Calculated properties

SiO2(101) in the α-cristobalite structure, with 2.4 trimethylsilyl ether (OSiMe3) groups and 2.4 OH per nm², reaction O-H* + AlMe3 → O-AlMe2* + CH4 (first ligand exchange), 1.63 nm² cell by HSE06-D3(BJ)//r²SCAN+rVV10 (remark: not checked against measurements; includes a rearrangement after desorption) => desorption energy of the gas-phase product -0.20 eV
β-Si3N4(10-10) with 4.5 NH2 and 4.5 NH per nm², etch step (*N)3Si(OH) + H2O(g) + H2O(g) → (*N)2Si(OH)2 + *NH + H2O(g) (H2O breaking the Si-N back bond, with a second H2O as the proton's relay), 1.32 nm² cell by r²SCAN+rVV10 (remark: not checked against measurements; a better way to the gas may need less) => desorption energy of the gas-phase product 0.36 eV
hydroxylated alpha-phase Al2O3(1-102) carrying 4.1 on-top OH and 4.1 bridging OH per nm², etch step *Al + *OH + HI(g) → *Al-I + H2O(g) (HI turning OH into H2O), 1.22 nm² cell by RPBE//r²SCAN+rVV10 (remark: not checked against measurements; a better way to the gas may need less) => desorption energy of the gas-phase product 0.82 eV
monoclinic ZrO2(-111) hydroxylated to 4.5 bridging OH/nm², reaction O-H* + Zr(NEt2)4 → O-Zr(NEt2)3* + HNEt2 (first ligand exchange), 1.33 nm² cell by rev-vdW-DF2//r²SCAN+rVV10 (remark: not checked against measurements; includes a rearrangement after desorption) => desorption energy of the gas-phase product -0.07 eV